formula, system, functional, remark, "radius of the largest void, to the nearest nucleus (at 18% strain) [Å]", largest lateral slip between neighbouring atoms (at 18% strain) [Å]
Pb substituting for Cu at the Σ9 (221)[1-10] symmetric tilt grain boundary in fcc Cu, "one Pb atom per 0.39 nm² of boundary, pulled along its normal at 0 K with the lateral lattice held, 80-site bicrystal 5.1 Å across at its narrowest with boundaries 12 Å apart, strain counted from the clean bicrystal's length", DFT (r2SCAN), not fully relaxed, 3.2, 2.9